Computed values

crystal	space group	case	theory	remark	result
Hf₃ZrN₄ (hafnium zirconium nitride)	C2/m	(010) biaxial strain, ε = -3%	PBE	doubtful	energy relative to the unstrained cell 35.98 meV/atom
cubic ScN	-	in the unit cell of HfN	LDA	-	density of states within about 0.2 eV of the Fermi level 0.030 states/eV per atom
GeSc₂Te₄	R3m	-	rev-vdW-DF2	-	density of states at the Fermi level 0.247 states/eV per atom
SnTeO₄	Cmmm	-	HSE06@PBE	-	theoretical smallest direct gap 2.770 eV
rhombohedral Al₄C₃	R3̄m	(112̄0) biaxial strain, ε = +1.2%	r2SCAN	-	hole mass (harmonic mean over directions) 0.692 m_e
GeSb2S4	R3m	+0.5% uniaxial strain along [0001]	r2SCAN+rVV10	-	volume 23.4 Å³/atom
Si₂CGe	P6₃mc	-	PBE	-	lattice constant a 3.481 Å; lattice constant c 11.91 Å; density 3.741 g/cm³; mean distance to the nearest neighbour 2.056 Å
CdB2CGe	Ima2	at 9 GPa	PBEsol	-	volume 12.2 Å³/atom
TiMg₂SiO₆	R3	(101̄0) biaxial strain, ε = +0.8%	PET-MAD-S 1.6 (machine-learned potential)	-	energy relative to the unstrained cell 1.414 meV/atom; mean in-plane stress, positive in tension 2.887 GPa
ReVS₂Te₂	P6̄m2	-	LDA	-	density of states within about 0.2 eV of the Fermi level 0.535 states/eV per atom
TaVS₅ (tantalum vanadium sulfide)	P2₁/m	-	B3LYP	-	theoretical smallest direct gap 2.191 eV
Fe₃Co₂Pt intermetallic	P3̄m1	-	PBEsol	-	net magnetic moment 2.06 μB/atom